SrCa2F6 in P-3m1, -2.4% biaxial strain in the (0001) plane by PET-MAD-S 1.6 (machine-learned potential) -> E_strain 6.904 meV per atom, average in-plane normal stress (+ tensile, − compressive) -3.201 GPa